[DFT (PBEsol)] cubic CaTaBiO6 in F-43m, cubic: CBM effective mass = 0.28 mₑ